{"formula": "amorphous InGaZnO4 (cooled at 3 K/ps)", "case": "O atom (neighbours Zn at 2.04 Å (which has 4 O), In at 2.15 Å (5 O), In at 2.18 Å (5 O), In at 2.18 Å (3 O); 2.98 Å from the defect) at an O vacancy with one H 2.5 Å away (charge 0; as H on metal; the missing O was bonded to 3 In; the metals nearest to the vacant site are In at 2.1 Å, In at 2.1 Å, In at 2.2 Å, Zn at 2.9 Å and Ga at 3.5 Å)", "xc": "r²SCAN", "remark": "a learned potential made the glass; it may ionize in a larger cell; this form is never the stable one in HSE06", "net s spin on the atom (in its PAW sphere) [electrons]": 0.008, "net p spin on the atom (in its PAW sphere) [electrons]": 0.039}